Compound, Space group, Case, Functional, Result
Rb₂Na₂Se₃S₃, Cm, -, GGA-PBE, average of the 8 shortest interatomic distances from the Na site 3.387 Å
HfTaCN, P3m1, on the lattice of HfWCN, GGA-PBE, DOS within ~0.2 eV of EF 0.653 states/eV per atom; mean Fermi speed 3.276 10⁵ m/s